First-principles data

According to DFT (r2SCAN), dissolved Os in ScAl [Pm-3m] (rich limits set by the pure elements or spontaneous vacancies, ignoring other compounds) (remark: this method missed its lab check; this route is in doubt) has an equilibrium activation energy for diffusion by the Sc vacancy mechanism, relative to its most stable site (Sc-rich limit) of 5.10 eV and an equilibrium activation energy Q for diffusion via Sc vacancies in the Al-rich limit, measured from its lowest-energy site of 2.15 eV.